Simulation summary

amorphous InGaZnO4 quenched at 270 K/ps, Zn atom (bonded to 4 O; 3.88 Å from the defect) at interstitial H (charge -1; as a hydroxyl; nearest metals Ga at 2.3 Å, Ga at 2.6 Å, In at 2.9 Å, Ga at 2.9 Å and Zn at 3.0 Å)
functional: r²SCAN
remark: not checked against measurements; a learned potential made the glass; metals trap two of the electrons, and in HSE06 such forms are almost never as stable as charge +1; includes a lasting rearrangement of the glass; without the cell's charged background, about 0.2 eV higher per unit of positive charge; with the core hole its sign may differ
initial-state Zn 1s binding-energy shift (relative to its element's mean in the defect-free film): 0.36 eV
initial-state Zn 1s binding-energy shift (relative to the same atom without the defect): 0.03 eV

alpha-quartz O2Si, C–Cu complex (C(O)–Cu(i)), charge +1, spin 1, about C1 symmetry, nucleus: Si with 3 O at 1.60 to 1.68 Å and 1 C at 1.79 Å, 1.79 Å from the atom with the most spin
functional: DD-PBE0 on HSE06 geometries
remark: the ground state is unsure; the isotropic part lacks core polarization
isotropic ²⁹Si hyperfine coupling a: 28.9 MHz
axial ²⁹Si hyperfine coupling b (A∥ = a + 2b): -1.27 MHz